Task: estimate the transition-state theory on RPBE with r2SCAN+rVV10's prefactor result for isolated Pt(ads) at step B (triangular microfacet) of Cu(111) (remark: the same calculation in r2SCAN+rVV10 missed its lab check on barriers; the adatom is metastable, as it's lower once it enters or rearranges the surface; only a scale, as the barrier is under 3 kT).
Answer: rate per path of hopping on the terrace (25 °C) 3.2e+11 s⁻¹, rate per path of hopping on the terrace (100 °C) 4.2e+11 s⁻¹, rate per path of hopping on the terrace (250 °C) 5.8e+11 s⁻¹ and rate per path of hopping on the terrace (400 °C) 6.9e+11 s⁻¹